Computed values

[PBEsol] Al4Au3AgO8 (No. 166): volume = 11.0 A^3/atom
[PET-MAD-S 1.6 (machine-learned potential)] Zn3Sr4Si (No. 25): lowest Γ-point phonon frequency excluding acoustic modes (imaginary reported as negative) = 53.27 cm^-1
[r²SCAN] CuAu-ordered copper indium sulfide (No. 115), under uniaxial strain of +0.5% in the [110] direction: strong-absorption onset (α = 10 μm⁻¹) = 1.924 eV, reflectance R at λ = 589 nm = 26.11 %, 589 nm refractive index = 2.914, extinction coefficient at 589 nm = 0.673, 193 nm refractive index = 2.109, extinction coefficient at 193 nm = 1.998; vs observed: unstrained CuInS2 (chalcopyrite, I-42d): refractive index = 2.6
[PBEsol] SnNiRu2Si2 (No. 123) (remark: without LO-TO splitting): highest optical phonon frequency at Γ = 389 cm^-1
[SevenNet-0 (machine-learned potential)] Pt6Rh2Mn (No. 12) (remark: not the ground state; without LO-TO splitting): highest optical phonon frequency at Γ = 191 cm^-1
[MS1] ZnNiAs (No. 129): computed bandgap = 0.00 eV
[r²SCAN] PtCo5MoTa (No. 1) (remark: doubtful): formation energy from the elements = -0.10 eV per atom
[HSE12s] Na2IrBr6 (Fm-3m): computed bandgap = 0.00 eV